Computed values

Crystal & Case & Method & net spin moment [μ_B/atom] \\
\hline
CoCdBr$_4$ & 2D sheet & DFT (PBE) & 0.50 \\